Calculated properties

r2SCAN+rVV10 predicts that amorphous In51Ga32Al17 oxide (remark: a learned potential made the glass) has a material density of 5.811 g/cm3, a Young modulus of 110 GPa, an average cation coordination number of 5.06, an avg. bond length of 2.023 Å and a ΔE<sub>f</sub> of -2.09 eV atom⁻¹.
r2SCAN+rVV10 gives amorphous Hf93Al7 oxide (remark: a learned potential made the glass) a material density of 9.236 g/cm3, a Young modulus of 157 GPa, an average cation coordination number of 6.40, an avg. bond length of 2.098 Å and a ΔE<sub>f</sub> of -3.70 eV atom⁻¹.